Computed values

According to LDA, CaNiN (space group P42/mmc) has a bulk modulus of 129 GPa.

According to HSE12s, Hf4TiMo (space group Amm2) (at 2 GPa) has a calculated band gap of 0.00 eV.